First-principles data

Cl6 Cr1 In2 K1 (No. 14) | r2SCAN+U+rVV10 shifted to the HSE06 gap | photon energy at which the direct absorption coefficient reaches 10 μm⁻¹: 3.96 eV
Ce1 Cl4 H2 Pr1 (No. 187) | r2SCAN+rVV10 shifted to the HSE06 gap (remark: 4f levels left out) | photon energy at which the direct absorption coefficient reaches 10 μm⁻¹: 7.09 eV